Simulation summary

With r2SCAN + a Boltzmann size-effect model, we obtain for YCoGe2 [Cmcm] ((010) top surface, current along [001], single crystal with fully diffuse surfaces) (remark: not checked against measurements; its bulk resistivity comes from a calculation that missed its lab check) a square-wire resistivity at 295 K (5 nm wide) of 26.1 μΩ cm, a square-wire resistivity at 295 K (10 nm wide) of 20.2 μΩ cm and a square-wire resistivity at 295 K (20 nm wide) of 17.1 μΩ cm. Calculations on CaAg2 [Imma] ((011) top surface, current along [100], single crystal with fully diffuse surfaces) with r2SCAN + a Boltzmann size-effect model (remark: not checked against measurements; its bulk resistivity comes from a calculation that missed its lab check) yield a square-wire resistivity at 295 K (5 nm wide) of 23.6 μΩ cm, a square-wire resistivity at 295 K (10 nm wide) of 14.7 μΩ cm and a square-wire resistivity at 295 K (20 nm wide) of 10.2 μΩ cm. With r2SCAN + a Boltzmann size-effect model, we obtain for Ta3B4 [Immm] ((011) top surface, current along [100], single crystal with fully diffuse surfaces) (remark: not checked against measurements; its bulk resistivity comes from a calculation that missed its lab check) a square-wire resistivity at 295 K (5 nm wide) of 24.7 μΩ cm, a square-wire resistivity at 295 K (10 nm wide) of 15.9 μΩ cm and a square-wire resistivity at 295 K (20 nm wide) of 11.6 μΩ cm.